| formula | symmetry | system | functional | remark | E_surf [J m-2] |
|---|---|---|---|---|---|
| monoclinic NaSbSeS | Cc, #9 | (310)-oriented surface | r2SCAN+rVV10 | - | 0.3 |
| rhombohedral ZnHfO3 | R-3c, #167 | (01-15)-oriented surface | r²SCAN | - | 1.4 |
| HgBe3Te4 | C2 | (210) surface | r²SCAN | - | 0.3 |
| rhombohedral K2Na2Sn2Sb2IBr | R3m, #160 | (10-14)-oriented surface | r2SCAN+rVV10 | may be polar | 0.5 |
| monoclinic K2InGaSn4 | P21, #4 | (201)-oriented surface | r2SCAN+rVV10 | - | 0.6 |
| tetragonal Pb5Te4I | I4/m, #87 | (101)-oriented surface | r²SCAN | - | 0.1 |
| orthorhombic Tm3S4 | Cmmm, #65 | (021)-oriented surface | r2SCAN+rVV10 | - | 0.8 |
| alpha-RuP4 | P21/c, #14 | (100)-oriented surface | r²SCAN | may be polar | 1.4 |
| orthorhombic Hf2Si3 | Pmmn, #59 | (010)-oriented surface | r2SCAN+rVV10 | - | 1.9 |
| rhombohedral Ti3N | R-3c, #167 | (01-12)-oriented surface | r²SCAN | - | 2.3 |
| hexagonal PtBe4Al | P63mc, #186 | (11-20)-oriented surface | r²SCAN | - | 1.6 |
| Li2In3Sn3 | P-3m1 | (01-13) surface | r²SCAN | - | 0.5 |
| trigonal LaGaTeO6 | P312, #149 | (2-1-12)-oriented surface | r²SCAN | - | 1.1 |
| orthorhombic HfTaP2 | Imm2, #44 | (105)-oriented surface | r²SCAN | - | 1.9 |
| monoclinic Tl2SiTe4 | P21/c, #14 | (010)-oriented surface | r2SCAN+rVV10 | - | 0.3 |
| Sc6Ag5 | Immm | (011) surface | r²SCAN | - | 1.2 |